First-principles data

compound	symmetry	case	functional	change in the cell's net magnetic moment due to a single silver interstitial [Bohr magnetons]
Mg16SnTe18 (magnesium tin telluride)	P3	Ag(i)	r²SCAN+rVV10	0.00
Mg8Sn3Se14 (magnesium tin selenide)	P2/c	Ag(i)	r²SCAN+rVV10	0.00
LiTlCd2Te4 (lithium thallium cadmium telluride)	Pmn21	Ag(i)	r²SCAN+rVV10	0.00